Simulation summary

[r2SCAN shifted to the HSE06 gap] AlSiP in P3m1, No. 156: n⊥c (λ = 589 nm) = 3.22, index of refraction along c at a wavelength of 589 nm = 3.23
[r2SCAN+rVV10 shifted to the HSE06 gap] Cs2PaNp2S6 in C2/m, No. 12: refractive index at 589 nm approximately along c* = 2.11, refractive index at 589 nm for light polarized at 4° to a = 2.43, refractive index for 589 nm light polarised parallel to the b-axis = 2.86
[r2SCAN+U+rVV10 shifted to the HSE06 gap] Ti3BrCl7 in P1: refractive index at 589 nm in a direction 19° from the b axis = 1.08, n(589 nm) at 48° from c = 1.84, refractive index at 589 nm for light polarized at 5° to a = 1.98
[r2SCAN+rVV10 shifted to the HSE06 gap] NaTl2PaSe4 in P2/m, No. 10: refractive index at 589 nm for light polarized at 28° to a = 2.77, refractive index for 589 nm light polarised parallel to the b-axis = 2.97, n(589 nm) at 11° from c = 3.28
[r2SCAN+U shifted to the HSE06 gap] Cs2Fe2O(PO4)2 in P-1, No. 2: refractive index at 589 nm for light polarized at 17° to a = 1.67, n(589 nm) at 34° from c = 1.68, refractive index at 589 nm in a direction 27° from the b axis = 1.76
[r2SCAN+rVV10 shifted to the HSE06 gap] AlBr3 in C2/m: index of refraction at 589 nm for light polarized perpendicular to the ab-plane = 1.95, n (E ∥ a, λ = 589 nm) = 2.00, refractive index for 589 nm light polarised parallel to the b-axis = 2.00
[r2SCAN+rVV10 shifted to the HSE06 gap] K2CdZr3S8 in R3m, No. 160: n⊥c (λ = 589 nm) = 3.03, index of refraction along c at a wavelength of 589 nm = 2.33
[r2SCAN+U shifted to the HSE06 gap] CaCoAs2O7 in P2_1/c, No. 14: n(589 nm) at 44° from c = 1.78, refractive index for 589 nm light polarised parallel to the b-axis = 1.82, refractive index at 589 nm for light polarized at 22° to a = 1.82
[r2SCAN shifted to the HSE06 gap] TbBe3P3 in R-3, No. 148: n⊥c (λ = 589 nm) = 4.06, index of refraction along c at a wavelength of 589 nm = 4.80
[r2SCAN+U+rVV10 shifted to the HSE06 gap] KSrCrCl6 in P-31c, No. 163: n⊥c (λ = 589 nm) = 1.74, index of refraction along c at a wavelength of 589 nm = 1.72
[r2SCAN shifted to the HSE06 gap with spin–orbit coupling] LiAuI2 in R-3m: n⊥c (λ = 589 nm) = 1.98, index of refraction along c at a wavelength of 589 nm = 2.50
[r2SCAN+rVV10 shifted to the HSE06 gap] BaCuScTeS2 in Cmcm, No. 63: n (E ∥ a, λ = 589 nm) = 3.02, refractive index for 589 nm light polarised parallel to the b-axis = 2.88, index of refraction along c at a wavelength of 589 nm = 3.50
[r2SCAN shifted to the HSE06 gap] Li3NbO4 in C2/m, No. 12: refractive index at 589 nm for light polarized at 24° to a = 1.92, refractive index for 589 nm light polarised parallel to the b-axis = 2.09, n(589 nm) at 36° from c = 2.21
[r2SCAN shifted to the HSE06 gap] NaCaP3O9 in P-1, No. 2: refractive index at 589 nm for light polarized at 31° to a = 1.58, n(589 nm) at 38° from c = 1.59, refractive index at 589 nm in a direction 39° from the b axis = 1.60
[r2SCAN+U shifted to the HSE06 gap] Rb2Nb6VCl18 in R-3, No. 148: n⊥c (λ = 589 nm) = 1.91, index of refraction along c at a wavelength of 589 nm = 2.01
[r2SCAN+rVV10 shifted to the HSE06 gap] PdS6I2 in P-1, No. 2: refractive index at 589 nm for light polarized at 14° to a = 2.68, refractive index at 589 nm in a direction 54° from the b axis = 3.24, n(589 nm) at 23° from c = 3.41